| formula | space group | system | functional | remark | result |
|---|---|---|---|---|---|
| HfO₄W | I4₁md, #109 | - | PBEsol | - | bulk modulus 254 GPa |
| AgInSc₄Zn₂ | R3̄m, #166 | - | LDA | - | density of states within about 0.4 eV of the Fermi level 0.922 states/eV per atom |
| ordered Ag₂Si₀.₅Ge₀.₅Te₃ | Cm, #8 | - | r²SCAN | doubtful | mean electron mass 0.09 electron masses |
| CHf₂N₅Zr₄ | Pmmm, #47 | neutral vacant Zr site (site 1 of 3), 48-atom simulation cell | HSE12s | - | density of states within about 0.4 eV of the Fermi level 0.238 states/eV per atom |
| Sn5O6 | P21/c | Tl substituting for Sn (site 1 of 3), 5% Tl | HSE06 | - | calculated widest gap near the Fermi level 1.695 eV; calculated gap between filled and empty levels 0.000 eV |
| CuF₆Rh | P3̄1c, #163 | substitutional O on the F site, doped with 2.78% oxygen | r²SCAN+D3(BJ) | - | net spin moment of the cell 13 μB; largest spin moment on one atom 1.015 μB |
| NiPt₃ | - | slab model of the (100) surface, approximately 8 Å thick, with V on the outermost Ni sites | r²SCAN | doubtful | work function 5.28 eV |
| Co₈NbZr₃ | Cm, #8 | neutral Zr on the Co site (site 4 of 4), 36-atom host supercell, chemical potentials taken from the elemental phases | HSE06 | doubtful: it includes the strain energy of another functional's geometry | defect formation energy -0.55 eV |
| CaCu₃Ge₃O₁₂Si | R3̄, #148 | - | LDA | doubtful | hole mass (harmonic mean over directions) 4.867 m_e |
| Al₁₂Ru | Im3̄, #204 | (001) facet, film 3.7 angstroms in thickness | r²SCAN+rVV10 | doubtful | density of states within about 0.2 eV of the Fermi level 0.426 states/eV per atom |
| NiCu4Al5 | P4/mmm | - | r²SCAN+rVV10 | - | volume 12.6 Å³ per atom |
| GeO₄Sr₂ | I4/mmm, #139 | neutral H interstitial defect, 35-atom simulation cell | AK13 | - | calculated widest gap near the Fermi level 3.277 eV; calculated gap between filled and empty levels 0.000 eV |
| MgRhZr₂ | P4mm, #99 | (110) facet, film 6.8 angstroms in thickness | v2-sregTM | - | work function 3.91 eV |
| Hf₃S₇Se₃Sn₂ | P3m1, #156 | substitutional As on the Se site (site 3 of 3), 1 out of 9 | rVV10 | doubtful: the moment doesn't fit the electron count, so bands are partly filled on this k-mesh | net spin moment of the cell 0.750 μB; largest spin moment on one atom 0.152 μB |
| CdTe₇Zn₆ | R3m, #160 | neutral vacant Te site (site 4 of 7), 42-atom simulation cell | HISS+SOC | - | calculated widest gap near the Fermi level 1.860 eV; calculated gap between filled and empty levels 1.860 eV |
| ordered Si₀.₇₅Ge₀.₂₅O₂ | P4̄, #81 | - | PBEsol | - | onset of strong absorption (10 per μm) 6.363 eV; reflectance at 589 nm 5.030 %; refractive index at 589 nm 1.578; extinction coefficient at 589 nm 0.000; refractive index at 193 nm 1.990; extinction coefficient at 193 nm 0.187 |